At the rVV10 level, W3MoSe8 in Imm2 (-1.5% uniaxial strain along [001]) (remark: doubtful) shows an average electron effective mass of 0.55 m_0. At the DFT (PBEsol) level, tetragonal La$_{2}$ZnSiO$_{6}$ in P4/mmm, no. 123 shows an average electron effective mass of 0.55 m_0. At the DFT (PBEsol) level, normal spinel Mg$_{2}$TiO$_{4}$ (remark: doubtful) shows an average electron effective mass of 2.64 m_0. At the DFT-LDA level, rhombohedral In$_{3}$ScO$_{6}$ in R32, no. 155 shows an average electron effective mass of 0.25 m_0.